Calculated properties

When a surface Mo atom (bonded to O and 10 Mo, and to O of the adsorbate; 1.1 Å below the adsorbate-free surface's top heavy atom; one of 2 alike) beside intact adsorbed MoO2Cl2 on half-monolayer (2×1) phase of O in triply coordinated sites on Mo(110) (coverage 0.89 per nm²) is calculated with r2SCAN on r2SCAN+rVV10 geometries (remark: partly dissociated, with a bond stretched by over 18%), the Q_Bader of Mo (ground state) is 0.58 e, the Bader atomic charge q(Mo) in the core-hole final state, hole charge counted is 0.14 e and the initial-state ΔBE(Mo 3d5/2) range across like atoms (max − min) is 0.05 eV.